First-principles data

When P31c Si3N4(10-10) on F-43m CdTe(110) is calculated with r2SCAN+rVV10, the work of separation is 0.80 J/m², the shortest distance across is 2.18 Å and the interface dipole is -0.20 eV. We ran r2SCAN+rVV10 on the BaZnO₂(10-10)/NaI(110) interface and found that its work of separation is 0.72 J/m², its shortest distance across is 2.23 Å and its interface dipole is 0.05 eV.